Crystal  Symmetry  System  Method  Remark  Result
PdPtAs4  C2  2 + 2 superlattice  PBE  -  reciprocal of the direction-averaged inverse hole effective mass 0.752 mₑ
Sr4TeSe3  No. 221  -  PET-OMat-S (machine-learned potential)  -  isotropic Poisson ratio (VRH) 0.233; longitudinal wave speed c_L in a polycrystal 4.010 km s⁻¹; transverse wave speed c_T in a polycrystalline solid 2.365 km s⁻¹; Debye temperature derived from elastic moduli 243.0 K
ZrNbCN  No. 99  4 + 4 superlattice  r2SCAN  -  density of states within about 0.4 eV of the Fermi energy 0.340 states/eV per atom
RuPtNi2Si4  No. 6  1 + 1 superlattice  r2SCAN  doubtful: the average over energy may be far from the value at the Fermi level itself, and can even change the other way  density of states within about 0.4 eV of the Fermi energy 0.308 states/eV per atom